DFT results

InGaZnO₄ (amorphous, surface OH: 6.9 nm⁻²), band of the O-H stretch of hydrogen-bonded OH bonded to Ga and In (one mode per cell) at the reacting site before the step O-MoO2Cl* + H2O → O-MoO2(OH)* + HCl (earlier: MoO2Cl2 binds at O-H and loses Cl as HCl), 1.2 nm² per periodic cell by r2SCAN+rVV10 (remark: such values missed their lab check in r2SCAN+rVV10; one small patch, and a learned potential made the glass; rough for a hydrogen-bonded group) => Morse-estimated fundamental ν01 3115 1/cm
w-aluminum nitride, nearest-neighbor Hᵢ–O_N pair, net magnetization 1 μB (q = +1), 0 μB (q = 0) by DD-r2SCAN (remark: one charge is never the lowest (negative U); such values missed their lab check) => Franck–Condon relaxation energy in charge state +1 after a vertical transition from charge state 0 1.31 eV, Huang–Rhys factor in charge state +1, starting from the geometry of charge state 0 19, effective mode energy in charge state +1, one-dimensional +1/0 configuration coordinate 63 meV, Franck–Condon relaxation energy in charge state 0 after a vertical transition from charge state +1 1.70 eV, Huang–Rhys factor in charge state 0, starting from the geometry of charge state +1 22, effective mode energy in charge state 0, one-dimensional +1/0 configuration coordinate 75 meV
(11̄02)-oriented α-phase Al₂O₃ (initially adsorbate-free) with 2 Br substituted per O removed, at 4.1 O removed per nm², 1.22 nm² slab cell by r2SCAN+rVV10 (remark: a rebuilt layer, which a real surface needn't reach) => E_VBM − E_vac for the upper half of the slab -7.39 eV, vacuum-referenced CBM projected on the upper half of the slab -2.75 eV
amorphous GaZnO_x (Ga/Zn = 1/5), O atom (bonded to 4 Zn at 1.94 to 2.01 Å), undefected host, quenched structure no. 5 by LAK on r2SCAN geometries (remark: such values missed their lab check; a learned potential made the glass) => C_Q (e²qQ/h) of ¹⁷O 3.10 MHz
hydroxylated m-HfO₂(001) with 7.6 bridging OH per nm², reaction O-H* + O-Ta(NtBu)(NEt2)2* → (O)2Ta(NtBu)(NEt2)* + HNEt2 (later ligand exchange; following O-H* + Ta(NtBu)(NEt2)3 → O-Ta(NtBu)(NEt2)2* + HNEt2; the grafted Ta is bonded to two O and one OH of the surface), A_cell = 1.06 nm² by rev-vdW-DF2//r2SCAN+rVV10 (remark: r2SCAN+rVV10 missed its lab check on barriers) => activation energy Ea 1.00 eV, activation barrier for the reverse reaction, starting from the adsorbed products 1.12 eV
clean Ir(111), ordered monolayer of the carboxylic acid C11H5F17O2 (R-COOH → RCOO* + ½ H2, R = 1H,1H,2H,2H-perfluorodecyl), 2.24 molecules/nm², 1 per cell by optB88-vdW on rev-vdW-DF2 geometries (remark: not checked against measurements; noisy by about 0.05 eV) => work function Φ of the uncoated substrate 5.77 eV
(0001) surface of β-Si₃N₄ covered with NH₂ (6.0 nm⁻²) and NH (6.0 nm⁻²), reaction Si-N-H* + BCl3 → Si-N-BCl2* + HCl (next cycle's ligand exchange; following N-H* + SiCl4 → N-SiCl3* + HCl and then N-SiCl3* + NH3 → N-SiCl2(NH2)* + HCl and then N-SiCl2(NH2)* + NH3 → N-SiCl(NH2)2* + HCl and then N-SiCl(NH2)2* + NH3 → N-Si(NH2)3* + HCl; the grafted Si is bonded to one NH of the surface), A_cell = 1.50 nm² by transition-state theory on rev-vdW-DF2//r2SCAN+rVV10 (remark: r2SCAN+rVV10 missed its lab check on barriers; the products lie above the transition state) => log10 k for the surface reaction of the adsorbed reactant (k in s⁻¹, 100 °C) 0.4, log10 k for the surface reaction of the adsorbed reactant (k in s⁻¹, 200 °C) 3.1, log10 k for the surface reaction of the adsorbed reactant (k in s⁻¹, 300 °C) 4.9, log10 k for the surface reaction of the adsorbed reactant (k in s⁻¹, 400 °C) 6.1
hydroxylated α-cristobalite SiO₂(101) (single silanols, 4.9 OH/nm²), band of the Si-O stretch of OH bonded to Si and Zr (one mode per cell) at the reacting site after the step O-SiMe3* + ZrCl4 → O-ZrCl3* + SiMe3Cl (earlier: SiMe3(NMe2) binds at O-H and loses NMe2 as HNMe2), 1.6 nm² per periodic cell by DFT-PBEsol (remark: the product may have lower forms) => average length of the stretching bonds 1.681 angstrom